Simulation summary

Sn5Ge2Si5 in P3m1, P substituting for Si (site 5 of 5), 1 in 15 by PET-MAD-S 1.6 (machine-learned potential) → substitution energy 0.41 eV